First-principles data

Calculations on a (11-20)-oriented surface of ordered Mg0.5Zn0.5S (P3m1) with DFT (r2SCAN) yield a surface energy of 0.57 J m-2.

Calculations on BeRe3N6 (Cmc21) with DFT (r2SCAN) yield a G of 109 GPa and a Young's modulus of elasticity of 275 GPa.

With DFT (r2SCAN), we obtain for Bi12GaO20 (I23) a magnetic moment per atom of 0.00 μB per atom.

Calculations on Co3GaGe2 (P6/mmm) with DFT (r2SCAN) yield a mean formation energy of a set of vacancies of 1.72 eV.

Calculations on a (112)-oriented surface of Pd5PbBi (Cm) with RPBE (remark: relaxed again to a volume 12% larger than its try's) yield a DFT-RPBE adsorption energy E_ads of O of 1.79 eV, a *OH adsorption energy ΔE from RPBE of 0.69 eV and an O adsorption energy minus OH adsorption energy (RPBE) of 1.10 eV.

Calculations on a (110)-oriented surface of ThRuC2 (P41) with DFT (r2SCAN) yield a WF of 3.08 eV.

Calculations on GdAg8Hg15ZnB7Se32 (P1) with hybrid DFT (HSE06) yield a theoretical band-gap energy of 1.14 eV.

Calculations on C5H6O2N2 (Ibam) with r2SCAN+rVV10 yield a density of 1.63 g/cm³, a decomposition energy (negative if stable) of 155 meV per atom and an energy of cohesion of 4.90 eV per atom.